Computed values

| Formula | Theory | Remark | Result |
|---|---|---|---|
| coherently strained Nb film on clean Ta-terminated θ-TaN(0001) | DFT (PBEsol) | the same calculation in r2SCAN+rVV10 missed its lab check on wetting; the program warned about an electronic state | first-layer binding energy per atom with respect to isolated gas-phase atoms (positive if bound) 7.90 eV |
| coherent Pt/TaC(100) film-substrate system, with Pt strained to the bare substrate | rev-vdW-DF2 | the same calculation in r2SCAN+rVV10 missed its lab check on wetting; the program warned about an electronic state | first-layer binding energy per atom with respect to isolated gas-phase atoms (positive if bound) 5.46 eV |
| pseudomorphic Pd on V(110) | r2SCAN+rVV10 | this method missed its lab check on wetting; the program warned about an electronic state; the slab's magnetism may be an artefact | first-layer binding energy per atom with respect to isolated gas-phase atoms (positive if bound) 5.34 eV |
| pseudomorphic Co overlayer on Pd(100) | r2SCAN+rVV10 | this method missed its lab check on wetting; the slab's magnetism may be an artefact | first-layer binding energy per atom with respect to isolated gas-phase atoms (positive if bound) 4.60 eV; energy per atom to bury the first monolayer beneath the top substrate layer -0.53 eV |
| pseudomorphic Cu on fcc Co(111) | r2SCAN+rVV10 in VASP | this method missed its lab check on wetting | first-layer binding energy per atom with respect to isolated gas-phase atoms (positive if bound) 4.23 eV; energy per atom to bury the first monolayer beneath the top substrate layer 0.42 eV |
| pseudomorphic Pd on Ag(111) | RPBE | the same calculation in r2SCAN+rVV10 missed its lab check on wetting | first-layer binding energy per atom with respect to isolated gas-phase atoms (positive if bound) 2.91 eV; energy per atom to bury the first monolayer beneath the top substrate layer -0.29 eV |
| pseudomorphic Co on graphene | r2SCAN+rVV10 | this method missed its lab check on wetting | first-layer binding energy per atom with respect to isolated gas-phase atoms (positive if bound) 3.32 eV |
| pseudomorphic Pt on monolayer WSe2 | DFT (PBEsol) | the same calculation in r2SCAN+rVV10 missed its lab check on wetting; the program warned about an electronic state | first-layer binding energy per atom with respect to isolated gas-phase atoms (positive if bound) 3.88 eV |